tetragonal ordered Sn0.5Ge0.5S (P4/mmm) was studied in DFT (LDA), where its enthalpy of formation equals -0.41 eV per atom. Sr2Br3I (P-6m2) was studied in DFT (PBEsol), where its m_e* equals 0.42 mₑ. Within PBE+D3, orthorhombic ordered Mg0.75Zn0.25O (Cmmm) is found to have an average volume per atom of 9.5 A^3/atom. monoclinic PdPt2NiSi4 (Pm) ([001]–[100] shear strain: +4.5%) was studied in DFT (r2SCAN), where its density of electronic states g(E) within roughly 0.2 eV on either side of the Fermi level equals 0.260 states/eV per atom, its strain energy E_s equals 10.08 meV per atom and its tangential stress equals 5.041 GPa. As measured, TiAl (P4/mmm) has a density of 3.9 g/cm³. hexagonal TiAl (P-6m2) was studied in DFT (PBE), where its a equals 2.880 Å, its length of lattice vector c equals 4.643 Å, its theoretical density equals 3.728 g/cm3 and its avg. NN distance r_NN equals 2.855 Å. Within hybrid DFT (HSE06), trigonal ZrSSe (P3m1) is found to have a calculated E_g^dir of 2.009 eV. monoclinic PdAu4Cu3Sn4 (C2/m) was studied in DFT (PBEsol), where its average volume per atom equals 18.1 A^3/atom. GeSn2N4 (P21/m) (+1.8% shear strain between [100] and [010]) was studied in MACE-MPA-0 (machine-learned potential) (remark: without LO-TO splitting), where its ω_max(Γ) equals 747 cm⁻¹. trigonal Mn2PBr (P3m1) was studied in DFT (r2SCAN), where its magnetic moment equals 0.01 Bohr magnetons per atom. Within DFT (PBE), tetragonal MnPdNi6 (P4/mmm) is found to have an enthalpy of formation of -0.03 eV per atom. Within RPBE+D3, cubic Sr3PCl3 (Pm-3m) is found to have a hole effective mass (harmonic mean over directions) of 0.414 mₑ. trigonal Ag5SnPbO6 (P312) (-2.25% uniaxial deformation along [11-20]) was studied in DFT (r2SCAN), where its calculated E_g equals 0.00 eV. rhombohedral ScV (R-3m) was studied in DFT (PBE) (remark: doubtful), where its average volume per atom equals 18.1 A^3/atom. Within DFT (PBE), matlockite-type SrFCl (ε_biax = +1.2% in the (001) plane) is found to have a calculated E_g^dir of 5.817 eV. Within DFT (LDA), wurtzite AlAs (P63mc) ([0001]–[11-20] shear strain: +3%) is found to have a strain energy E_s of 2.013 meV per atom and a tangential stress of 0.954 GPa. Within vdW-DF2, triclinic La4LuSc3O12 (P-1) (uniaxial ε_[001] = +2%, ε_⊥ = 0) is found to have a calculated E_g of 3.83 eV. Within PW91, trigonal SnSi2CGe2 (P3m1) is found to have a density of electronic states g(E) within roughly 0.2 eV on either side of the Fermi level of 0.273 states/eV per atom. Within mBJ, MgCdPb2O4 (Pm) (+1.8% shear strain between [001] and [010]) is found to have a calculated E_g^dir of 2.958 eV. trigonal ordered ZnS0.5Se0.5 (P3m1) was studied in AM05, where its hole effective mass (harmonic mean over directions) equals 0.367 mₑ. A sheet of Hf2TiSe6 (+2% uniaxial strain along the shortest lattice vector) was studied in DFT (r2SCAN), where its strain energy E_s equals 3.313 meV per atom and its uniaxial stress (tension positive) equals 1.385 N/m. Within HSE06@PBE, WGePbO6 (P2) (at 0.5 GPa) is found to have a calculated E_g of 4.84 eV. rhombohedral ordered Cd0.5Hg0.5Se (R3m) was studied in DFT (r2SCAN), where its average volume per atom equals 29.2 A^3/atom. trigonal CdSiCS (P3m1) (-1% uniaxial deformation along [0001]) was studied in DFT (PBEsol), where its m_e* equals 0.32 mₑ. orthorhombic ordered K0.5Rb0.5AuO2 (Amm2) (ε_biax = -2% in the (001) plane) was studied in PBE+D3 (remark: doubtful: it relaxed to a cell whose proportions differ from the given one's by over 8%), where its strain energy E_s equals 4.871 meV per atom and its mean in-plane normal stress in the tension-positive convention equals -1.993 GPa. orthorhombic Ag3CuS2 (Ibam) was studied in WC, where its hole effective mass (harmonic mean over directions) equals 1.007 mₑ. Within DFT (PBEsol), cubic AgInFe4O8 (F-43m) (remark: not the ground state) is found to have an enthalpy of formation of -1.07 eV per atom. In the lab, GaN (wurtzite, P63mc) shows a static permittivity of 8.9 (298 K). Within RPBE, hexagonal GaN (P63/mmc) (remark: doubtful) is found to have a static dielectric constant of 90.5. Within hybrid DFT (HSE06), orthorhombic ordered Cd0.5Hg0.5Se0.5Te0.5 (Pmm2) ([001]–[010] shear strain: +1.8%) (remark: doubtful: the step to a band edge, which was taken from another method's bands, may not hold here) is found to have a calculated E_g^dir of 0.216 eV. Within DFT (PBE), trigonal ordered PtS0.2SeTe0.8 (P3m1) (remark: doubtful: it includes the strain energy of another functional's geometry) is found to have an enthalpy of formation of -0.29 eV per atom. tetragonal PrPd2Sb2 (I4/mmm) (lattice parameters set to PrNi2Sb2 values) was studied in DFT (r2SCAN), where its density of electronic states g(E) within roughly 0.2 eV on either side of the Fermi level equals 0.844 states/eV per atom, its degree of spin polarisation around E_F equals 64.58 % and its maximum local spin moment equals 2.251 μ_B. rhombohedral RuIr3O8 (R-3) (ε_biax = -0.8% in the (0001) plane) was studied in AM05 (remark: doubtful), where its density of electronic states g(E) within roughly 0.4 eV on either side of the Fermi level equals 0.574 states/eV per atom. trigonal Pb3SnNb2O9 (P-3m1) was studied in DFT (PBEsol), where its hole effective mass (harmonic mean over directions) equals 1.454 mₑ.